- CaBeF$_4$ (calcium beryllium fluoride) (P2$_1$/c, #14): DFT-r2SCAN formation energy per atom -3.89 eV/atom
- Mn$_2$BiSb (manganese bismuth antimonide) (P6$_3$/mmc, #194): DFT-r2SCAN net magnetic moment μ 2.02 μB/atom
- Li2Co5O8 (C2/m): r2SCAN+U formation energy per atom -1.43 eV/atom
- Fe$_4$Br$_2$Cl$_{13}$ (P-1, #2): r2SCAN+rVV10 V/N 24.8 Å^3/atom
- AsSeI (C2, #5): diffusion Monte Carlo on cohesion (with LDA's fixed nodes) DMC cohesive energy 2.39 eV/atom
- (HNO$_3$)$_2$(Cl$_2$) (P-1, #2): r2SCAN+D4 calculated band gap 2.62 eV
- Li3Sn (P3m1): a learned potential, on a structure that the potential relaxed and DFT didn't MLIP-relaxed volume (no DFT relaxation) 17.40 Å^3/atom, E$_f$ (MLIP energy and geometry, not DFT-relaxed) -0.421 eV/atom, machine-learned force field energy above the hull of competing phases (MLFF-optimised geometry, not optimised by DFT) 12 meV atom⁻¹
- KTlO$_2$ (potassium thallium oxide) (R-3m, #166): rev-vdW-DF2 formation energy per atom -1.17 eV/atom
- inverse spinel CuFe$_2$O$_4$ (Imma, #74), double counting: following, kelvin: 600: PBEsol+DMFT at 600 K magnetic-ion contribution to the states at the poorer edge of the DMFT gap (0 if there is no gap or a wide band sets it) 4 %
- CsGeI$_3$ (R3m, #160): QSGW QSGW direct band gap 1.71 eV [experimental value: band gap = 1.6 eV]
- Nb$_2$Ru$_3$Ge$_2$ (niobium ruthenium germanide) (R3m, #160): DFT-PBE net magnetic moment μ 0.00 μB/atom
- CsBa2BiCl2 (P-3m1): HSEsol calculated band gap 1.44 eV